First-principles data

r2SCAN+rVV10 predicts that Cs3Na2SnP3 (No. 64) has a density of 3.91 g/cm³, an energy above competing phases of -47 meV/atom and a cohesive energy of 2.65 eV/atom.

DFT (r2SCAN) predicts that CoOs3Si6 (No. 116) has a density of 9.80 g/cm³, an energy above competing phases of 119 meV/atom, a cohesive energy of 6.05 eV/atom and a states at Fermi level of 0.18 per eV per atom.

DFT (r2SCAN) gives Hf12Re3Os6Ag5 (Cmmm) a density of 15.90 g/cm³, an energy above competing phases of 12 meV/atom, a cohesive energy of 6.70 eV/atom and a states at Fermi level of 0.31 per eV per atom.

r2SCAN+rVV10 gives BaCa2Te3 (No. 164) a density of 4.68 g/cm³, an energy above competing phases of 27 meV/atom and a cohesive energy of 4.32 eV/atom.

DFT (r2SCAN) predicts that Ca5Ga2 (No. 15) has a density of 2.46 g/cm³, an energy above competing phases of 25 meV/atom, a cohesive energy of 2.65 eV/atom and a states at Fermi level of 0.53 per eV per atom.

DFT (r2SCAN) predicts that Sc3O (No. 164) has a density of 3.08 g/cm³, an energy above competing phases of 70 meV/atom, a cohesive energy of 5.27 eV/atom and a states at Fermi level of 0.41 per eV per atom.

DFT (r2SCAN) predicts that Ba4Zr27InPb4 (No. 123) has a density of 6.78 g/cm³, an energy above competing phases of 71 meV/atom, a cohesive energy of 5.02 eV/atom and a states at Fermi level of 1.06 per eV per atom.

DFT (r2SCAN) gives GdLu2H3O3 (No. 62) a density of 8.53 g/cm³, an energy above competing phases of 13 meV/atom and a cohesive energy of 5.57 eV/atom.

DFT (r2SCAN) gives NiGeS (No. 29) a density of 6.11 g/cm³, an energy above competing phases of 11 meV/atom and a cohesive energy of 4.24 eV/atom.

r2SCAN+U gives Ca7Cu16NiO32 (No. 3) a density of 5.15 g/cm³ and an energy above competing phases of 22 meV/atom.

r2SCAN+rVV10 predicts that Ta4Mo2Re2O23 (No. 155) has a density of 6.33 g/cm³, an energy above competing phases of 32 meV/atom and a cohesive energy of 6.49 eV/atom.

r2SCAN+rVV10 gives Tl6W2TeO18 (No. 136) a density of 9.32 g/cm³, an energy above competing phases of 81 meV/atom and a cohesive energy of 4.42 eV/atom.

r2SCAN+rVV10 predicts that CsTi7Bi3 (No. 164) has a density of 6.88 g/cm³, an energy above competing phases of 23 meV/atom, a cohesive energy of 4.14 eV/atom and a states at Fermi level of 0.55 per eV per atom.

DFT (r2SCAN) gives Ti4TaGe3 (No. 140) a density of 7.60 g/cm³, an energy above competing phases of 23 meV/atom, a cohesive energy of 5.45 eV/atom and a states at Fermi level of 0.67 per eV per atom.

DFT (r2SCAN) predicts that YTc2 (No. 227) has a density of 8.55 g/cm³, an energy above competing phases of 31 meV/atom, a cohesive energy of 5.69 eV/atom and a states at Fermi level of 1.13 per eV per atom.

r2SCAN+rVV10 predicts that RhPdBi2 (P-3m1) has a density of 12.10 g/cm³, an energy above competing phases of 13 meV/atom, a cohesive energy of 4.08 eV/atom and a states at Fermi level of 0.56 per eV per atom.